Simulation summary

- interface between Sb and CdZnTe2(110): r²SCAN interface energy per unit area 0.59 J m-2
- interface between Au3In and Si(111): r²SCAN interface energy per unit area 0.32 J m-2
- interface between Hf3Si2 and Ge(111): r²SCAN interface energy per unit area 0.34 J m-2
- interface between Pd3P and Si(111): r²SCAN interface energy per unit area -0.05 J m-2
- interface between CoSi2 and β-Ga2O3(100): r²SCAN interface energy per unit area 1.65 J m-2
- interface between ZrGe and SiGe(001): r²SCAN interface energy per unit area 1.34 J m-2
- interface between TiN and InAlAs2(001): r²SCAN interface energy per unit area 1.27 J m-2
- interface between NbRh3 and AlN(0001): r²SCAN interface energy per unit area 2.26 J m-2
- interface between W and In2AsP(110): r²SCAN interface energy per unit area 1.66 J m-2
- interface between Re and β-Ga2O3(001): r²SCAN interface energy per unit area 2.46 J m-2
- ZrCr2 on ZnO(000-1): r²SCAN interface energy per unit area -3.16 J m-2
- BePd on O-terminated diamond(001): r²SCAN interface energy per unit area -3.13 J m-2
- interface between Mo2N and InAlAs2(001): r²SCAN interface energy per unit area 0.62 J m-2
- interface between LaC2 and SiGe(110): r²SCAN interface energy per unit area 0.20 J m-2
- interface between VPd2 and 3C-SiC(001): r²SCAN interface energy per unit area 1.15 J m-2
- interface between TaGe2 and InGaAs2(001): r²SCAN interface energy per unit area 1.10 J m-2